DFT results

gas-phase reaction HN(CH3)2 + SiCl(OSiH3)3 → HCl + Si(OSiH3)3(N(CH3)2), second reactant: a molecular model of a chloride; surface modeled: silica / ωB97X-D3(BJ) / bond length r(H–N) (reactant 1, reacting bond) 1.01 Å / MBO(H–N) for the reacting bond in the first reactant 0.98 / r(Si-Cl) for the reacting bond of reactant 2 2.06 Å / Si–Cl Mayer bond order in the second reactant (reacting bond) 1.12 / q(Si) (Hirshfeld, reacting atom of reactant 2) 0.57 e
gas-phase reaction HfCp2Cl2 + cyclo[NHSiH2NHSiH2] → Hf(cyclo[NSiH2NHSiH2])Cp2Cl + HCl, second reactant: a molecular model of a silazane ring of two Si; surface modeled: silicon nitride / ωB97X-D3(BJ) (remark: a structure keeps a stray imaginary mode) / r(H-N) for the reacting bond of reactant 2 1.00 Å / H–N Mayer bond order in the second reactant (reacting bond) 0.96
gas-phase addition TS for MoOF4 + NH3 → Mo(NH2)(OH)F4, singlet path / ωB97X-V / d(H–N) of the breaking bond 1.48 Å / H-N Mayer bond order (breaking bond) 0.26 / r_Mo–N (forming bond) 2.12 Å / Mayer bond order of the developing molybdenum–nitrogen bond 0.87 / r_H–O (forming bond) 1.09 Å / Mayer bond order of the developing hydrogen–oxygen bond 0.65
the transition state of the gas-phase reaction Si(CH3)3(N(CH3)2) + HOSiH2OSiH2OH → Si(CH3)3(OSiH2OSiH2OH) + HN(CH3)2, singlet path; second reactant: a molecular model of a pair of neighbouring silanols; surface modeled: silica / ωB97X-D3(BJ) / r_H–N (forming bond) 1.03 Å / Mayer bond order of the developing hydrogen–nitrogen bond 0.87
reactant complex of the gas-phase reaction Ru(C2H5)Cp(CO) + cyclo[NHSiH2NHSiH2] → RuH(cyclo[NSiH2NHSiH2])(C2H5)Cp(CO), singlet; second reactant: a molecular model of a silazane ring of two Si; surface modeled: silicon nitride / ωB97X-D3(BJ) / scissile H–N bond distance 1.00 Å / H–N Mayer BO (bond cleaved in the reaction) 0.94 / r(Ru–H) for the bond made in the reaction 3.81 Å / Mayer bond order of the Ru–H bond formed in the reaction 0.00 / r(Ru–N) for the bond made in the reaction 3.50 Å / Mayer bond order of the Ru–N bond formed in the reaction 0.00
transition state of the gas-phase protolysis Cu(Me-amd) + N2H4 → Cu(NH2NH) + HMe-amd, singlet path; HMe-amd: N,N'-dimethylacetamidine, Me-amd: N,N'-dimethylacetamidinate / ωB97X-D3(BJ) / r_H–N (forming bond) 1.27 Å / Mayer bond order of the developing hydrogen–nitrogen bond 0.48
transition state of the gas-phase reaction Ru(tmm)(CO)2 + SiH3NHSiH3 → RuH(N(SiH3)2)(tmm)(CO)2, singlet path; second reactant: a molecular model of an imide bridge; surface modeled: silicon nitride; tmm: trimethylenemethane / ωB97X-D3(BJ) / d(H–N) of the breaking bond 1.77 Å / H-N Mayer bond order (breaking bond) 0.12 / r_Ru–H (forming bond) 1.59 Å / Mayer bond order of the developing ruthenium–hydrogen bond 0.63 / r_Ru–N (forming bond) 2.15 Å / Mayer bond order of the developing ruthenium–nitrogen bond 0.49
transition-state structure for vapor-phase formation of CH3SiH2CH2SiH2NH2 from NH3 and cyclo-(CH2SiH2CH2SiH2), singlet path; second reactant: a molecular model of a carbosilane ring of two Si; surface modeled: a low-k organosilicate / ωB97X-D3(BJ) / d(H–N) of the breaking bond 1.07 Å / H-N Mayer bond order (breaking bond) 0.78 / d(Si–C) of the breaking bond 2.56 Å / Si-C Mayer bond order (breaking bond) 0.42 / r_H–C (forming bond) 1.89 Å / Mayer bond order of the developing hydrogen–carbon bond 0.25
gas-phase reaction HCl + Si(NH2)(OSiH3)3 → NH3 + SiCl(OSiH3)3, second reactant: a molecular model of an amino group on oxide; surface modeled: silicon oxynitride / ωB97X-D3(BJ) / newly formed H–N bond distance in product 1 1.01 Å / H–N Mayer bond order in the first product (new bond) 1.00 / Si-Cl distance (new bond, second product) 2.06 Å / Mayer bond order between the newly bonded Si and Cl atoms in the second product 1.12 / Hirshfeld charge of the reaction-site Si atom in the second product 0.57 e
gas-phase reaction HN(CH3)2 + cyclo[CH2SiH2CH2SiH2] → CH3N(CH3)SiH2CH2SiH2CH3, second reactant: a molecular model of a carbosilane ring of two Si; surface modeled: a low-k organosilicate / ωB97X-D3(BJ) / bond length r(H–N) (reactant 1, reacting bond) 1.01 Å / MBO(H–N) for the reacting bond in the first reactant 0.98 / r(Si-C) for the reacting bond of reactant 2 1.89 Å / Si–C Mayer bond order in the second reactant (reacting bond) 1.03 / q(Si) (Hirshfeld, reacting atom of reactant 2) 0.34 e
the transition state of the gas-phase reaction Si(CH3)3(N(CH3)2) + Si(OOH)(OSiH3)3 → Si(CH3)3(OOSi(OSiH3)3) + HN(CH3)2, singlet path; second reactant: a molecular model of a hydroperoxide; surface modeled: silica / ωB97X-D3(BJ) / r_H–N (forming bond) 1.03 Å / Mayer bond order of the developing hydrogen–nitrogen bond 0.87
C6H5NH2···cyclo[OSiH2OSiH2] reactant complex leading to C6H5NHSiH2OSiH2OH in the gas phase, singlet; second reactant: a molecular model of a siloxane ring of two Si; surface modeled: silica / ωB97X-D3(BJ) / scissile H–N bond distance 1.01 Å / H–N Mayer BO (bond cleaved in the reaction) 0.95 / scissile Si–O bond distance 1.71 Å / Si–O Mayer BO (bond cleaved in the reaction) 0.98 / r(H–O) for the bond made in the reaction 2.61 Å / Mayer bond order of the H–O bond formed in the reaction 0.00